Computed values

When NaZnSnAs (P2₁2₁2₁) is calculated with DFT (r2SCAN), the D_calc is 5.01 g/cm3, the formation energy with respect to competing phases is 111 meV per atom and the E_coh is 2.46 eV per atom.
We ran r²SCAN+rVV10 on Na₃Sc₃Zr₂O₆N₂ (R3̄m) and found that its D_calc is 4.53 g/cm3, its formation energy with respect to competing phases is 71 meV per atom, its E_coh is 6.23 eV per atom and its DOS at E_F is 0.13 per eV per atom.
We ran r²SCAN+rVV10 on CsDySb₂TeSe₄ (Pnma) and found that its D_calc is 5.68 g/cm3 and its formation energy with respect to competing phases is 31 meV per atom.
We ran DFT (r2SCAN) on germanium monoarsenide (Fm3̄m) and found that its D_calc is 6.31 g/cm3, its formation energy with respect to competing phases is 211 meV per atom, its E_coh is 3.21 eV per atom and its DOS at E_F is 0.30 per eV per atom. Experiment gives GeAs (tetragonal high-pressure phase (distorted NaCl), quenched, I4mm) a density of 6.1 g/cm³ (X-ray density).
When Be₂PoTe (P4̄m2) is calculated with r²SCAN+rVV10, the D_calc is 6.23 g/cm3, the formation energy with respect to competing phases is 5 meV per atom and the E_coh is 3.46 eV per atom.
We ran vdW-DF3-opt2 on Pt4TeSe3 (R3m) and found that its D_calc is 11.58 g/cm3, its formation energy with respect to competing phases is 44 meV per atom and its DOS at E_F is 0.56 per eV per atom.
When BaNdNbVO₆ (P4̄2₁m) is calculated with DFT (r2SCAN), the D_calc is 6.75 g/cm3 and the DOS at E_F is 0.23 per eV per atom.
We ran DFT (r2SCAN) on YBi₃O₆ (Ia3̄) and found that its D_calc is 8.17 g/cm3, its formation energy with respect to competing phases is 101 meV per atom and its E_coh is 4.65 eV per atom.
We ran r²SCAN+rVV10 on Zn2Sn2Sb3As (C2) and found that its D_calc is 5.69 g/cm3, its formation energy with respect to competing phases is 11 meV per atom and its E_coh is 2.81 eV per atom.
When chalcopyrite beryllium silicon nitride (I4̄2d) is calculated with DFT (r2SCAN), the D_calc is 3.25 g/cm3, the formation energy with respect to competing phases is -141 meV per atom and the E_coh is 5.91 eV per atom. Experimentally, BeSiN2 (wurtzite, P63mc) has a density of 3.12 g/cm³ (pycnometric).
We ran DFT (r2SCAN) on Ag₃TaS₄ (P4̄3m) and found that its D_calc is 4.67 g/cm3, its formation energy with respect to competing phases is -20 meV per atom and its E_coh is 4.12 eV per atom.
We ran r²SCAN+rVV10 on Nb₂OTe₄Cl₁₀ (P1̄) and found that its D_calc is 3.81 g/cm3, its formation energy with respect to competing phases is -4 meV per atom and its E_coh is 3.59 eV per atom.
We ran hybrid DFT (HSE06) on Mg₃₀CdZnO₃₂ (P4/mmm) and found that its D_calc is 3.90 g/cm3 and its formation energy with respect to competing phases is 17 meV per atom.
When BiInTe₂ (R3̄m) is calculated with r²SCAN+rVV10, the D_calc is 7.33 g/cm3, the formation energy with respect to competing phases is 44 meV per atom, the E_coh is 2.84 eV per atom and the DOS at E_F is 0.03 per eV per atom.
When oxovanadium(IV) sulfate (P2₁/c) is calculated with DFT (r2SCAN), the D_calc is 3.46 g/cm3, the formation energy with respect to competing phases is 24 meV per atom and the E_coh is 5.02 eV per atom. When VO(SO4) (α, P4/n) is measured, the density is 3.36 g/cm³ (powder, X-ray density).
When Sr2SiO4 (Pna21) is calculated with DFT (r2SCAN), the D_calc is 4.53 g/cm3, the formation energy with respect to competing phases is -58 meV per atom and the E_coh is 6.08 eV per atom. As measured, Sr2SiO4 (phase not stated) has a density of 4.5 g/cm³.
We ran DFT (r2SCAN) on Sr₂BiScO₆ (P2₁/c) and found that its D_calc is 6.31 g/cm3, its formation energy with respect to competing phases is -57 meV per atom and its E_coh is 5.37 eV per atom.
When BaPbBiAsF4 (P3m1) is calculated with rev-vdW-DF2, the D_calc is 6.40 g/cm3 and the formation energy with respect to competing phases is 106 meV per atom.
When KRhSe₂ (R3̄m) is calculated with r²SCAN+rVV10, the D_calc is 5.54 g/cm3, the formation energy with respect to competing phases is -60 meV per atom and the E_coh is 3.91 eV per atom.
When LiZn₂GeO₄ (I4̄2m) is calculated with DFT (r2SCAN), the D_calc is 4.80 g/cm3, the formation energy with respect to competing phases is 189 meV per atom, the E_coh is 4.07 eV per atom and the DOS at E_F is 0.14 per eV per atom.
When ZnMo2O4 (Imma) is calculated with r²SCAN+U, the D_calc is 6.30 g/cm3 and the formation energy with respect to competing phases is 47 meV per atom.
We ran DFT (r2SCAN) on RuGaAl (Fdd2) and found that its D_calc is 7.93 g/cm3, its formation energy with respect to competing phases is -15 meV per atom and its E_coh is 4.86 eV per atom.
We ran r²SCAN+rVV10 on Rb₂Li₂Mg₃H₃F₇ (I4mm) and found that its D_calc is 3.29 g/cm3, its formation energy with respect to competing phases is 31 meV per atom and its E_coh is 3.96 eV per atom.
We ran DFT (r2SCAN) on Fe₂ZnAl₃ (C2) and found that its D_calc is 5.36 g/cm3, its formation energy with respect to competing phases is 103 meV per atom, its E_coh is 3.70 eV per atom and its DOS at E_F is 0.44 per eV per atom.
When Mn₄FeS₅ (C2/m) is calculated with DFT (r2SCAN), the D_calc is 4.01 g/cm3, the formation energy with respect to competing phases is 119 meV per atom, the E_coh is 4.12 eV per atom and the DOS at E_F is 0.41 per eV per atom.
When Co₂VSb (Fm3̄m) is calculated with DFT (r2SCAN), the D_calc is 8.99 g/cm3, the formation energy with respect to competing phases is 142 meV per atom, the E_coh is 4.18 eV per atom and the DOS at E_F is 0.64 per eV per atom.
When Be₄Ti₂O₇ (Cmc2₁) is calculated with DFT (r2SCAN), the D_calc is 3.60 g/cm3, the formation energy with respect to competing phases is 175 meV per atom and the E_coh is 6.29 eV per atom.
When LaSiO (R-3m) is calculated with DFT (LDA), the D_calc is 5.46 g/cm3, the formation energy with respect to competing phases is 41 meV per atom and the DOS at E_F is 0.05 per eV per atom.
We ran r²SCAN+rVV10 on Tl₄BaSe₇ (P4/mbm) and found that its D_calc is 7.56 g/cm3, its formation energy with respect to competing phases is 23 meV per atom and its E_coh is 3.19 eV per atom.
We ran DFT (r2SCAN) on Mg₂CoGaGe₂ (P4̄m2) and found that its D_calc is 5.45 g/cm3, its formation energy with respect to competing phases is 149 meV per atom and its DOS at E_F is 0.36 per eV per atom.
When Na6Be3(BO3)4 (R3c) is calculated with DFT (r2SCAN), the D_calc is 2.32 g/cm3, the formation energy with respect to competing phases is 42 meV per atom and the E_coh is 5.52 eV per atom.
When YbRh₃Ga₂ (P6/mmm) is calculated with DFT (r2SCAN), the D_calc is 10.20 g/cm3, the formation energy with respect to competing phases is 23 meV per atom, the E_coh is 4.76 eV per atom and the DOS at E_F is 1.16 per eV per atom.